Relaxed structures from a DFT study of interstitial H at the coincidence interface of B20 CoSi(001) with O-terminated α-quartz SiO2(0001)

They can include metastable forms and reference structures, such as a clean host or a free molecule. Learned potentials proposed many of the starting structures, and made any amorphous part.

A slab (Co81O84Si116, net moment 17.1 μB), relaxed in r2SCAN with the first 53 atoms held:
281
Lattice="8.7644 0 0 -4.3822 17.5288 0 0 0 35.24" pbc="T T F"
Si 1.779 1.91 15.223
Si 1.935 6.838 15.227
Si 5.923 9.866 15.174
Si 1.665 12.05 15.224
Si -2.712 14.77 15.237
Si 5.79 0.029 15.268
Si 5.902 5.007 15.296
O 5.599 11.293 15.894
O 2.257 5.487 15.989
O 2.32 0.68 16.086
O -2.026 13.551 16.119
O 5.605 1.396 16.151
O 0.958 2.953 16.174
O -3.425 15.816 16.23
O 1.158 16.252 16.186
O 5.63 6.295 16.271
O 6.083 8.739 16.335
O 1.351 13.187 16.349
O 1.503 8 16.36
O 1.635 10.843 16.373
O 6.093 3.86 16.478
Si -2.283 12.115 17.011
Si 5.41 2.585 17.376
Si 5.689 7.503 17.513
Co 2.191 9.478 17.699
Si 1.246 11.928 17.727
Si 1.324 3.064 17.773
Si 1.353 16.142 17.834
Si -3.097 16.15 17.826
Co 2.169 0.791 17.932
Co 6.529 5.221 17.875
Co 2.159 5.287 17.875
Si 1.224 7.343 17.906
Co -2.199 9.685 18.043
Co 2.145 14.01 18.05
Co 6.538 0.801 18.093
Co -2.212 14.024 18.121
Si -0.047 0.686 18.599
Si -0.047 5.081 18.567
Si -0.059 9.455 18.641
Si 4.325 13.792 18.649
Co 3.506 2.916 18.703
Si 4.292 5.077 18.677
Si 4.324 9.534 18.676
Co -0.844 11.763 18.687
Si 4.316 0.619 18.761
Co 7.871 2.94 18.836
Co -0.959 7.318 18.767
Co 3.523 7.393 18.766
Si -0.055 13.936 18.759
Co 3.342 11.687 18.855
Co -0.933 16.084 18.909
Co 3.48 16.097 18.883
O 3.844 3.489 6.538
O -0.762 5.772 6.505
O 3.689 8.129 6.609
O -0.456 11.114 6.558
O -0.421 16.079 6.575
O 7.138 1.266 6.731
O 3.515 12.851 6.785
O 1.087 4.449 7.75
O 6.395 2.264 7.751
O 1.147 9.534 7.787
O 1.082 14.442 7.924
O 2.403 15.056 7.935
O 2.387 5.027 8.037
Si -0.184 5.533 7.993
Si 3.53 3.784 8.101
Si 3.53 8.799 8.071
O 2.454 10.097 8.082
Si -0.076 10.659 8.057
Si 3.465 13.759 8.115
Si -0.102 15.624 8.087
Si 7.648 1.363 8.267
O 4.851 14.474 8.535
O 0.297 2 8.616
O 4.864 9.469 8.677
O 0.429 6.813 8.757
O -1.315 9.951 8.805
O -1.336 14.916 8.844
O 2.892 2.532 8.912
O 4.757 4.417 8.935
O 7.414 4.907 8.923
O 0.468 11.816 9.04
O 0.447 16.805 9.046
O 3.003 7.639 9.071
O 7.36 0.179 9.312
O 2.983 12.825 9.346
Si 6.142 9.565 9.649
Si -2.715 14.599 9.604
Si 1.507 2.201 9.672
Si 6.115 4.526 9.796
Si 1.614 7.2 9.771
Si 1.656 12.228 10.037
Si 1.663 17.111 10.049
O 6.433 8.153 10.386
O -2.515 13.223 10.433
O 1.641 0.843 10.514
O 6.43 3.107 10.525
O 1.104 8.462 10.644
O 1.172 3.413 10.687
O -3.089 15.756 10.666
O 1.901 5.978 10.787
O 5.812 10.655 10.805
O 2.121 15.774 10.827
O 5.869 5.641 10.949
O 2.116 10.939 10.898
O 5.529 0.691 11.113
O 1.067 13.343 11.061
Si -2.837 12.09 11.519
Si -2.984 17.125 11.495
Si 1.472 4.677 11.627
Si 6.085 7.115 11.56
Si 1.506 9.65 11.633
Si 5.979 2.115 11.723
Si 1.544 14.668 11.844
O 4.733 7.597 12.311
O 4.553 12.43 12.31
O 0.102 4.941 12.449
O 0.129 10.048 12.373
O 4.407 17.282 12.363
O 4.73 2.75 12.512
O -1.695 17.084 12.465
O -1.656 12.009 12.642
O 0.272 15.275 12.618
O 7.235 1.896 12.723
O 2.691 4.417 12.65
O -1.485 7.053 12.669
O 2.62 9.187 12.7
O 2.718 14.288 12.893
Si 8.18 0.796 13.449
Si 3.84 8.402 13.371
Si -0.637 11.012 13.387
Si -0.65 16.327 13.415
Si 3.779 3.596 13.49
Si -0.538 6.01 13.468
Si 3.832 13.283 13.467
O 0.698 1.521 14.087
O 0.284 17.456 14.11
O 0.655 6.791 14.222
O 4.751 9.492 14.162
O 0.443 11.906 14.204
O 4.721 4.651 14.303
O 4.941 14.138 14.266
O -1.427 10.052 14.434
O 3.053 2.633 14.54
O 3.241 7.379 14.456
O 3.068 12.245 14.479
O -1.494 15.452 14.475
O 7.267 0.054 14.585
O 7.304 5.21 14.551
Co 1.252 2.035 20.023
Si 6.476 4.248 20.009
Si 2.147 4.278 20.018
Co 5.62 6.393 20.035
Si 2.136 8.648 20.031
Co 1.223 10.75 19.994
Co 5.621 2.05 20.087
Co 1.257 6.407 20.055
Si 6.481 8.626 20.069
Co 5.625 10.805 20.118
Si -2.289 12.988 20.096
Si 2.11 13.036 20.115
Co -3.168 15.182 20.119
Si -2.279 17.415 20.115
Si 2.131 17.414 20.125
Co 1.239 15.191 20.169
Si 3.478 2.074 20.885
Si 7.874 2.071 20.902
Co 4.374 4.192 20.949
Si -0.892 6.439 20.86
Si 3.492 6.448 20.878
Si -0.913 10.829 20.861
Si 3.487 10.821 20.913
Si 3.489 15.206 20.948
Co 0.021 4.189 20.965
Co 0.007 8.586 20.97
Co 4.385 8.582 20.977
Co 0.008 12.946 20.998
Co 4.36 12.949 21.032
Si -0.915 15.204 20.965
Co 0.011 17.353 21.043
Co 4.374 17.358 21.031
Co 2.168 0.761 22.25
Co 2.179 5.114 22.218
Co 6.561 5.112 22.184
Co -2.211 9.498 22.229
Co 2.178 9.518 22.217
Co 6.57 0.762 22.268
Si 1.312 2.885 22.295
Si 5.666 2.887 22.297
Si 1.311 7.25 22.268
Si 5.693 7.25 22.279
Si 1.29 11.63 22.309
Si 5.7 11.642 22.335
Co -2.217 13.876 22.264
Co 2.191 13.885 22.281
Si -3.092 16.023 22.334
Si 1.299 16.035 22.374
Si -0.076 5.086 23.08
Si 4.315 5.069 23.092
Co -0.942 7.318 23.127
Co 3.454 7.3 23.136
Si -0.09 9.468 23.103
Si 4.331 9.451 23.123
Si -0.076 13.847 23.126
Si -0.08 0.695 23.164
Si 4.281 0.694 23.177
Co 3.445 2.931 23.179
Co 7.787 2.95 23.153
Co -0.929 11.681 23.177
Co 3.418 11.698 23.184
Si 4.322 13.83 23.165
Co -0.966 16.106 23.176
Co 3.416 16.082 23.211
Co 1.249 2.019 24.437
Co 5.616 2.003 24.43
Co 1.247 6.382 24.408
Co 5.633 6.375 24.419
Si 2.156 8.611 24.435
Co 1.276 10.723 24.424
Si 2.121 4.249 24.473
Si 6.501 4.255 24.524
Si 6.524 8.628 24.513
Co 5.642 10.763 24.471
Co 1.291 15.132 24.48
Co -3.151 15.152 24.468
Si -2.236 12.995 24.562
Si 2.138 12.969 24.603
Si -2.284 17.377 24.597
Si 2.108 17.358 24.666
Si -0.951 15.168 25.2
Si 7.869 2.094 25.304
Co -0.02 4.235 25.326
Si 3.53 6.447 25.315
Si -0.886 6.468 25.293
Co -0.003 8.604 25.31
Co 4.403 8.553 25.343
Co -0.035 13.043 25.31
Si 3.49 2.077 25.356
Co 4.371 4.223 25.37
Si 3.52 10.835 25.356
Si -0.802 10.875 25.429
Co 4.416 12.946 25.388
Si 3.545 15.132 25.407
Co 4.31 17.383 25.355
Co -0.026 17.366 25.464
Co 2.245 9.448 26.545
Co 2.141 5.167 26.572
Co 6.546 5.202 26.616
Si 1.329 7.346 26.594
Co -2.174 9.524 26.627
Co 2.158 0.774 26.677
Co 6.499 0.997 26.678
Si 1.264 2.855 26.684
Co 1.132 11.508 26.839
Co 2.151 13.706 26.757
Co -2.198 13.909 26.754
Si 5.676 7.311 26.929
Si 5.73 11.651 26.947
Si 5.636 3.073 27.005
Co 0.285 15.186 27.012
Co 2.386 16.226 26.991
Co -3.753 16.016 27.265
Si -1.533 16.303 27.435
Si -0.124 0.755 27.464
Si 4.357 0.909 27.533
Co 7.925 3.007 27.546
Co 3.381 3.061 27.525
Si -0.121 5.159 27.498
Si 4.317 5.187 27.541
Co 3.422 7.307 27.493
Co -0.803 7.364 27.524
Si -0.04 9.534 27.526
Si 4.373 9.458 27.52
Co 3.483 11.611 27.488
Si -0.218 13.102 27.61
Si 4.326 13.79 27.576
Si 1.974 10.419 28.727
Si 1.62 4.007 28.807
Si 1.617 6.465 28.775

A slab (Co81HO84Si116, net moment 17.1 μB), relaxed in r2SCAN with the first 53 atoms held:
282
Lattice="8.7644 0 0 -4.3822 17.5288 0 0 0 35.24" pbc="T T F"
Si 1.779 1.91 15.223
Si 1.935 6.838 15.227
Si 5.923 9.866 15.174
Si 1.665 12.05 15.224
Si -2.712 14.77 15.237
Si 5.79 0.029 15.268
Si 5.902 5.007 15.296
O 5.599 11.293 15.894
O 2.257 5.487 15.989
O 2.32 0.68 16.086
O -2.026 13.551 16.119
O 5.605 1.396 16.151
O 0.958 2.953 16.174
O -3.425 15.816 16.23
O 1.158 16.252 16.186
O 5.63 6.295 16.271
O 6.083 8.739 16.335
O 1.351 13.187 16.349
O 1.503 8 16.36
O 1.635 10.843 16.373
O 6.093 3.86 16.478
Si -2.283 12.115 17.011
Si 5.41 2.585 17.376
Si 5.689 7.503 17.513
Co 2.191 9.478 17.699
Si 1.246 11.928 17.727
Si 1.324 3.064 17.773
Si 1.353 16.142 17.834
Si -3.097 16.15 17.826
Co 2.169 0.791 17.932
Co 6.529 5.221 17.875
Co 2.159 5.287 17.875
Si 1.224 7.343 17.906
Co -2.199 9.685 18.043
Co 2.145 14.01 18.05
Co 6.538 0.801 18.093
Co -2.212 14.024 18.121
Si -0.047 0.686 18.599
Si -0.047 5.081 18.567
Si -0.059 9.455 18.641
Si 4.325 13.792 18.649
Co 3.506 2.916 18.703
Si 4.292 5.077 18.677
Si 4.324 9.534 18.676
Co -0.844 11.763 18.687
Si 4.316 0.619 18.761
Co 7.871 2.94 18.836
Co -0.959 7.318 18.767
Co 3.523 7.393 18.766
Si -0.055 13.936 18.759
Co 3.342 11.687 18.855
Co -0.933 16.084 18.909
Co 3.48 16.097 18.883
O 3.843 3.487 6.535
O -0.762 5.772 6.502
O 3.689 8.121 6.607
O -0.448 11.116 6.554
O -0.412 16.071 6.569
O 7.141 1.261 6.727
O 3.517 12.842 6.782
O 6.397 2.26 7.747
O 1.09 4.45 7.739
O 1.151 9.53 7.782
O 1.088 14.437 7.921
O 2.409 15.05 7.932
O 2.388 5.024 8.043
Si -0.182 5.529 7.989
Si 3.531 3.78 8.099
Si 3.532 8.794 8.067
O 2.457 10.092 8.079
Si -0.072 10.655 8.053
Si 3.468 13.752 8.111
Si -0.097 15.618 8.082
Si 7.65 1.36 8.264
O 4.856 14.464 8.528
O 0.301 1.996 8.611
O 4.868 9.462 8.67
O 0.431 6.808 8.756
O -1.312 9.945 8.797
O -1.331 14.912 8.84
O 2.894 2.526 8.909
O 4.758 4.412 8.934
O 7.415 4.902 8.916
O 0.469 11.811 9.039
O 0.449 16.802 9.039
O 3.004 7.636 9.07
O 7.361 0.178 9.31
O 2.986 12.821 9.345
Si 6.145 9.563 9.643
Si -2.712 14.599 9.598
Si 1.507 2.204 9.669
Si 6.117 4.523 9.792
Si 1.613 7.203 9.77
Si 1.656 12.229 10.035
Si 1.662 17.111 10.045
O 6.435 8.155 10.387
O -2.512 13.232 10.441
O 1.637 0.856 10.528
O 6.433 3.107 10.525
O 1.101 8.472 10.631
O -3.091 15.768 10.646
O 1.171 3.427 10.67
O 1.896 5.991 10.799
O 5.814 10.66 10.792
O 2.12 15.777 10.827
O 5.873 5.641 10.943
O 2.115 10.944 10.903
O 5.525 0.692 11.106
O 1.064 13.347 11.054
Si -2.832 12.089 11.516
Si -2.981 17.125 11.493
Si 1.476 4.68 11.625
Si 6.091 7.112 11.558
Si 1.51 9.65 11.63
Si 5.982 2.112 11.72
Si 1.547 14.667 11.842
O 4.742 7.589 12.318
O 4.559 12.421 12.315
O 0.136 10.039 12.381
O 4.415 17.27 12.37
O 4.741 2.746 12.52
O 0.109 4.931 12.458
O -1.686 17.074 12.455
O 2.7 4.41 12.639
O -1.648 12.003 12.635
O 0.28 15.268 12.628
O 7.243 1.886 12.713
O -1.474 7.048 12.661
O 2.629 9.178 12.687
O 2.725 14.282 12.883
Si 8.184 0.79 13.448
Si 3.844 8.398 13.37
Si -0.634 11.008 13.387
Si -0.647 16.324 13.415
Si 3.783 3.594 13.489
Si -0.534 6.005 13.468
Si 3.836 13.278 13.466
O 0.699 1.519 14.087
O 0.284 17.456 14.11
O 0.656 6.79 14.223
O 4.751 9.491 14.162
O 0.442 11.906 14.204
O 4.72 4.652 14.304
O 4.942 14.136 14.266
O -1.427 10.051 14.435
O 3.052 2.633 14.538
O 3.241 7.38 14.456
O 3.068 12.244 14.478
O -1.495 15.454 14.475
O 7.267 0.053 14.585
O 7.303 5.21 14.55
Co 1.252 2.033 20.024
Si 6.476 4.247 20.008
Si 2.146 4.276 20.018
Co 5.619 6.394 20.033
Si 2.136 8.649 20.028
Co 1.223 10.752 19.993
Co 5.621 2.049 20.087
Co 1.256 6.404 20.055
Si 6.481 8.627 20.068
Co 5.626 10.806 20.118
Si -2.287 12.99 20.098
Si 2.109 13.037 20.115
Co -3.167 15.181 20.121
Si -2.28 17.414 20.117
Si 2.131 17.414 20.126
Co 1.239 15.191 20.17
Si 3.476 2.074 20.886
Si 7.874 2.07 20.902
Co 4.373 4.193 20.948
Si -0.892 6.438 20.858
Si 3.49 6.446 20.875
Si -0.912 10.831 20.863
Si 3.489 10.825 20.913
Si 3.489 15.206 20.947
Co 0.022 4.187 20.967
Co 0.009 8.587 20.967
Co 4.384 8.581 20.975
Co 0.008 12.947 20.999
Co 4.362 12.951 21.036
Si -0.915 15.204 20.969
Co 0.01 17.352 21.043
Co 4.375 17.357 21.032
Co 2.177 5.112 22.218
Co 6.564 5.112 22.182
Co -2.211 9.499 22.227
Co 2.179 9.525 22.214
Co 2.164 0.758 22.253
Co 6.57 0.762 22.272
Si 1.308 2.881 22.304
Si 5.666 2.89 22.293
Si 1.308 7.246 22.264
Si 5.692 7.248 22.276
Si 1.292 11.637 22.313
Si 5.703 11.644 22.334
Co -2.217 13.879 22.273
Co 2.193 13.883 22.28
Si -3.093 16.022 22.341
Si 1.297 16.031 22.372
Si -0.075 5.083 23.085
Si 4.31 5.068 23.093
Co -0.941 7.311 23.122
Co 3.451 7.298 23.126
Si 4.328 9.448 23.117
Si -0.09 9.471 23.097
Si -0.072 13.839 23.136
Si -0.072 0.695 23.166
Si 4.271 0.692 23.175
Co 3.437 2.931 23.174
Co 7.79 2.952 23.157
Co -0.929 11.682 23.184
Co 3.419 11.708 23.191
Si 4.324 13.835 23.172
Co -0.972 16.105 23.183
Co 3.425 16.079 23.206
Co 5.601 2.011 24.419
Co 1.246 6.378 24.404
Co 5.634 6.374 24.412
Si 2.15 8.604 24.419
Co 1.277 10.73 24.424
Co 1.235 2.018 24.461
Si 2.12 4.239 24.501
Si 6.506 4.263 24.527
Si 6.523 8.617 24.5
Co 5.633 10.758 24.463
Co 1.299 15.129 24.47
Co -3.155 15.156 24.491
Si -2.236 12.994 24.564
Si 2.142 12.969 24.65
Si -2.288 17.381 24.617
Si 2.099 17.385 24.603
Si -0.924 15.15 25.196
Si 3.468 2.079 25.346
Si 7.87 2.107 25.302
Co -0.012 4.241 25.334
Co 4.373 4.228 25.346
Si 3.523 6.444 25.31
Si -0.875 6.462 25.308
Co 4.403 8.541 25.336
Co -0.008 8.603 25.28
Co -0.029 13.028 25.332
Si 3.516 10.831 25.355
Si -0.786 10.865 25.438
Co 4.41 12.94 25.398
Si 3.522 15.114 25.406
Co 4.305 17.384 25.368
Co -0.035 17.346 25.461
Co 2.243 9.432 26.503
Co 6.48 0.988 26.642
Co 2.17 5.17 26.589
Co 6.558 5.209 26.618
Si 1.307 7.34 26.596
Co -2.177 9.507 26.601
Co 2.145 0.799 26.709
Co -2.213 13.932 26.75
Co 2.182 16.259 26.786
Si 1.25 2.969 26.896
Si 5.667 7.297 26.944
Co 1.098 11.444 26.934
Si 5.739 11.608 26.924
Co 2.199 13.74 26.881
Si 5.626 3.082 27.01
Co 0.205 15.116 27.09
Co -3.901 16.035 27.32
Si -0.116 0.849 27.445
Co 7.834 3.008 27.449
Si -1.618 16.29 27.375
Si 4.366 0.908 27.503
Co 3.431 3.027 27.474
Si 4.303 5.18 27.535
Co 3.397 7.33 27.508
Co -0.819 7.364 27.503
Si 4.404 9.441 27.497
Si -0.051 9.517 27.513
Co 3.499 11.56 27.522
Si -0.083 5.084 27.585
Si -0.348 12.986 27.604
Si 4.464 13.644 27.631
H 2.116 12.355 27.944
Si 2.932 15.269 28.611
Si 1.505 6.425 28.744
Si 2.219 10.026 28.761

A slab (Co81HO84Si116, net moment 17.7 μB), relaxed in r2SCAN with the first 53 atoms held:
282
Lattice="8.7644 0 0 -4.3822 17.5288 0 0 0 35.24" pbc="T T F"
Si 1.779 1.91 15.223
Si 1.935 6.838 15.227
Si 5.923 9.866 15.174
Si 1.665 12.05 15.224
Si -2.712 14.77 15.237
Si 5.79 0.029 15.268
Si 5.902 5.007 15.296
O 5.599 11.293 15.894
O 2.257 5.487 15.989
O 2.32 0.68 16.086
O -2.026 13.551 16.119
O 5.605 1.396 16.151
O 0.958 2.953 16.174
O -3.425 15.816 16.23
O 1.158 16.252 16.186
O 5.63 6.295 16.271
O 6.083 8.739 16.335
O 1.351 13.187 16.349
O 1.503 8 16.36
O 1.635 10.843 16.373
O 6.093 3.86 16.478
Si -2.283 12.115 17.011
Si 5.41 2.585 17.376
Si 5.689 7.503 17.513
Co 2.191 9.478 17.699
Si 1.246 11.928 17.727
Si 1.324 3.064 17.773
Si 1.353 16.142 17.834
Si -3.097 16.15 17.826
Co 2.169 0.791 17.932
Co 6.529 5.221 17.875
Co 2.159 5.287 17.875
Si 1.224 7.343 17.906
Co -2.199 9.685 18.043
Co 2.145 14.01 18.05
Co 6.538 0.801 18.093
Co -2.212 14.024 18.121
Si -0.047 0.686 18.599
Si -0.047 5.081 18.567
Si -0.059 9.455 18.641
Si 4.325 13.792 18.649
Co 3.506 2.916 18.703
Si 4.292 5.077 18.677
Si 4.324 9.534 18.676
Co -0.844 11.763 18.687
Si 4.316 0.619 18.761
Co 7.871 2.94 18.836
Co -0.959 7.318 18.767
Co 3.523 7.393 18.766
Si -0.055 13.936 18.759
Co 3.342 11.687 18.855
Co -0.933 16.084 18.909
Co 3.48 16.097 18.883
O 3.845 3.491 6.536
O -0.754 5.767 6.5
O 3.689 8.13 6.61
O -0.454 11.115 6.558
O -0.42 16.079 6.575
O 7.138 1.267 6.731
O 3.515 12.851 6.784
O 6.395 2.263 7.752
O 1.086 4.448 7.753
O 1.149 9.536 7.784
O 1.083 14.442 7.921
O 2.404 15.056 7.935
O 2.386 5.026 8.035
Si -0.185 5.533 7.991
Si 3.532 3.783 8.099
Si 3.53 8.8 8.072
O 2.455 10.098 8.082
Si -0.075 10.659 8.057
Si 3.465 13.759 8.115
Si -0.101 15.623 8.087
Si 7.648 1.363 8.267
O 4.852 14.472 8.535
O 0.298 2 8.615
O 4.865 9.468 8.677
O 0.428 6.815 8.753
O -1.314 9.949 8.804
O -1.335 14.916 8.844
O 2.892 2.532 8.911
O 4.756 4.417 8.936
O 7.414 4.909 8.923
O 0.467 11.815 9.042
O 0.447 16.805 9.045
O 3.001 7.639 9.07
O 7.361 0.178 9.311
O 2.983 12.824 9.345
Si 6.143 9.564 9.649
Si -2.714 14.598 9.604
Si 1.508 2.2 9.671
Si 6.115 4.526 9.795
Si 1.611 7.201 9.769
Si 1.657 12.228 10.037
Si 1.663 17.111 10.048
O 6.434 8.153 10.387
O -2.513 13.223 10.434
O 1.641 0.842 10.513
O 6.431 3.107 10.525
O 1.101 8.464 10.641
O 1.172 3.412 10.687
O -3.089 15.756 10.665
O 1.894 5.979 10.785
O 5.813 10.656 10.803
O 2.121 15.774 10.826
O 5.869 5.641 10.949
O 2.117 10.939 10.899
O 5.529 0.691 11.112
O 1.067 13.343 11.061
Si -2.836 12.09 11.519
Si -2.984 17.125 11.494
Si 1.473 4.677 11.625
Si 6.087 7.114 11.561
Si 1.507 9.65 11.633
Si 5.979 2.115 11.723
Si 1.544 14.668 11.844
O 4.735 7.596 12.313
O 4.553 12.43 12.309
O 0.13 10.048 12.374
O 4.407 17.281 12.363
O 4.732 2.75 12.513
O 0.104 4.938 12.453
O -1.694 17.084 12.465
O 2.697 4.421 12.644
O -1.656 12.008 12.642
O 0.272 15.275 12.618
O 7.236 1.895 12.722
O -1.482 7.051 12.667
O 2.62 9.183 12.698
O 2.718 14.289 12.893
Si 8.18 0.795 13.449
Si 3.84 8.401 13.371
Si -0.637 11.011 13.387
Si -0.651 16.327 13.415
Si 3.78 3.598 13.489
Si -0.537 6.008 13.468
Si 3.832 13.283 13.467
O 0.698 1.521 14.087
O 0.285 17.456 14.109
O 0.655 6.791 14.223
O 4.75 9.493 14.163
O 0.442 11.906 14.205
O 4.721 4.652 14.303
O 4.941 14.137 14.267
O -1.427 10.051 14.434
O 3.05 2.637 14.537
O 3.242 7.379 14.457
O 3.068 12.245 14.477
O -1.494 15.45 14.474
O 7.267 0.054 14.585
O 7.304 5.211 14.552
Co 1.254 2.037 20.027
Si 6.479 4.249 20.011
Si 2.146 4.277 20.02
Co 5.618 6.394 20.034
Si 2.136 8.649 20.03
Co 1.222 10.751 19.993
Co 5.624 2.049 20.084
Co 1.255 6.405 20.055
Si 6.48 8.627 20.067
Co 5.626 10.808 20.116
Si -2.285 12.99 20.097
Si 2.108 13.036 20.115
Co -3.166 15.181 20.12
Si -2.277 17.421 20.106
Si 2.132 17.411 20.127
Co 1.236 15.189 20.171
Si 3.479 2.074 20.886
Si 7.875 2.071 20.901
Co 4.373 4.194 20.946
Si -0.893 6.441 20.859
Si 3.49 6.447 20.877
Si -0.912 10.831 20.862
Si 3.488 10.824 20.913
Si 3.489 15.206 20.945
Co 0.021 4.19 20.97
Co 0.008 8.588 20.97
Co 4.383 8.582 20.975
Co 0.009 12.944 21.002
Co 4.362 12.951 21.035
Si -0.914 15.206 20.967
Co 0.011 17.354 21.043
Co 4.377 17.357 21.032
Co 2.164 0.759 22.25
Co 2.177 5.115 22.219
Co 6.563 5.115 22.184
Co -2.209 9.5 22.225
Co 2.175 9.525 22.216
Co 6.571 0.763 22.27
Si 1.308 2.883 22.303
Si 5.667 2.893 22.29
Si 1.308 7.248 22.267
Si 5.691 7.249 22.275
Si 1.29 11.634 22.319
Si 5.706 11.646 22.331
Co -2.212 13.88 22.271
Co 2.193 13.884 22.279
Si -3.09 16.023 22.34
Si 1.298 16.032 22.37
Si -0.076 5.086 23.087
Si 4.31 5.069 23.093
Co -0.942 7.315 23.125
Co 3.45 7.302 23.13
Si -0.088 9.475 23.1
Si 4.325 9.451 23.115
Si -0.07 13.84 23.139
Si -0.072 0.696 23.164
Si 4.271 0.693 23.172
Co 3.437 2.932 23.172
Co 7.789 2.954 23.154
Co -0.926 11.685 23.189
Co 3.418 11.707 23.187
Si 4.327 13.836 23.169
Co -0.97 16.105 23.186
Co 3.426 16.079 23.202
Co 5.6 2.014 24.413
Co 1.244 6.381 24.408
Co 5.63 6.376 24.413
Si 2.148 8.604 24.428
Co 1.28 10.73 24.443
Co 1.235 2.019 24.457
Si 2.118 4.239 24.498
Si 6.505 4.264 24.526
Si 6.516 8.617 24.496
Co 5.636 10.759 24.453
Co 1.301 15.131 24.471
Co -3.149 15.154 24.491
Si -2.23 12.997 24.572
Si 2.147 12.969 24.634
Si -2.288 17.382 24.616
Si 2.102 17.389 24.599
Si -0.919 15.152 25.203
Si 3.468 2.077 25.345
Si 7.871 2.11 25.3
Co -0.014 4.243 25.333
Co 4.372 4.225 25.345
Si 3.519 6.442 25.311
Si -0.878 6.461 25.307
Co 4.393 8.547 25.34
Co -0.009 8.604 25.283
Si 3.521 10.825 25.344
Co -0.017 13.024 25.344
Si -0.793 10.872 25.439
Co 4.413 12.951 25.394
Si 3.526 15.118 25.405
Co 4.306 17.388 25.364
Co -0.033 17.353 25.456
Co 2.241 9.426 26.533
Co 6.474 0.999 26.638
Co 2.169 5.165 26.585
Co 6.553 5.207 26.616
Si 1.299 7.338 26.617
Co -2.198 9.509 26.591
Co 2.137 0.799 26.706
Co -2.194 13.93 26.766
Co 2.203 16.276 26.788
Si 1.246 2.966 26.891
Si 5.658 7.293 26.937
Si 5.756 11.627 26.911
Co 2.154 13.717 26.858
Si 5.621 3.085 27.015
Co 1.104 11.449 26.986
Co 0.215 15.162 27.096
Co -3.913 16.036 27.327
Si -0.125 0.848 27.441
Co 7.831 3.012 27.447
Si -1.635 16.291 27.378
Si 4.36 0.898 27.503
Co 3.426 3.022 27.476
Si 4.3 5.173 27.535
Co 3.405 7.316 27.5
Co -0.838 7.362 27.496
Si 4.391 9.447 27.514
Si -0.102 9.512 27.475
Co 3.543 11.608 27.472
Si -0.087 5.088 27.588
Si -0.278 13.046 27.628
Si 4.448 13.662 27.631
Si 2.211 10.321 28.619
Si 2.881 15.22 28.612
Si 1.555 6.365 28.742
H 1.921 9.773 29.966
